DFT results

clean amorphous InGaZnO4 surface, etch step *InF + HF(g) → *InF-F + H (on 1 O) (HF splitting its H-F bond; once the site has reacted with 1 HF), at a site with one In that starts bonded to O at 1.98, O at 2.07, O at 2.15, O at 2.56 and F at 2.09 Å, 1.16 nm² cell by HSE06-D3(BJ)//r2SCAN+rVV10 (remark: not checked against measurements; one patch of a glass that a learned potential made) → binding energy of the reactant to the surface (negative if bound) -1.30 eV, product energy relative to the separated reactants -1.37 eV